* ZrHfO4 (No. 7), La–F defect pair (La_{Zr}–F_{O}), polar orthorhombic phase, Hf and Zr in alternate (001) planes, charge -1, spin 1/2, on the O site with 1 Hf and 2 Zr at a mean 2.11 Å, about C1 symmetry, nucleus: F with 1 Zr at 2.17 Å, 1 Hf at 2.18 Å and 1 La at 2.45 Å, part of the defect, 2.17 Å from the atom with the most spin: PBEsol on HSE06 geometries (remark: this charge is never the stable one; in a test radical the isotropic part was over 25% off the all-electron value) isotropic ¹⁹F hyperfine coupling a -6.03 MHz, axial ¹⁹F hyperfine coupling b (A∥ = a + 2b) 9.03 MHz
* GaN, Fe–F defect pair (Fe_{Ga}–F_{N}), charge +2, spin 5/2, about Cs symmetry, nucleus: F with 1 Fe at 2.10 Å and 3 Ga at 2.21 to 2.31 Å, part of the defect, 2.1 Å from the atom with the most spin: HSE06 (remark: in a test radical the isotropic part was over 25% off the all-electron value) isotropic ¹⁹F hyperfine coupling a 62.1 MHz, axial ¹⁹F hyperfine coupling b (A∥ = a + 2b) 15.5 MHz
* corundum (Al2O3), F–Cl defect pair (F_{O}–Cl_{O}), charge +1, spin 1/2, about C1 symmetry, nucleus: F with 2 Al at 1.77 to 1.81 Å, part of the defect, 2.51 Å from the atom with the most spin: PBEsol on HSE06 geometries (remark: this charge is never the stable one; in a test radical the isotropic part was over 25% off the all-electron value) isotropic ¹⁹F hyperfine coupling a 1485 MHz, axial ¹⁹F hyperfine coupling b (A∥ = a + 2b) 102 MHz
* HfO2 (Pca21), F on O's site next to a vacancy of O, charge 0, spin 1/2, on the O site with 3 Hf at a mean 2.10 Å and the O site with 4 Hf at a mean 2.18 Å, about C1 symmetry, nucleus: F with 3 Hf at 2.13 to 2.33 Å, part of the defect, 2.33 Å from the atom with the most spin: r2SCAN on HSE06 geometries (remark: the electron may be partly the host's own; in a test radical the isotropic part was over 25% off the all-electron value) isotropic ¹⁹F hyperfine coupling a 164 MHz, axial ¹⁹F hyperfine coupling b (A∥ = a + 2b) 23.4 MHz
* monoclinic Ga2O3, Li–F defect pair (Li_{Ga}–F_{O}), charge +1, spin 1, on the Ga site with 4 O at a mean 1.84 Å and the O site with 3 Ga at a mean 1.91 Å, about Cs symmetry, nucleus: F with 1 Li at 1.88 Å and 2 Ga at 2.04 Å, part of the defect, 3.02 Å from the atom with the most spin: r2SCAN on HSE06 geometries (remark: in a test radical the isotropic part was over 25% off the all-electron value) isotropic ¹⁹F hyperfine coupling a -1.90 MHz, axial ¹⁹F hyperfine coupling b (A∥ = a + 2b) 3.58 MHz